Simulation summary

Q: What does DFT-HSE06 give for ordered CuGaTe1.5Se0.5 (C2)?
A: The computed energy band gap is 1.27 eV.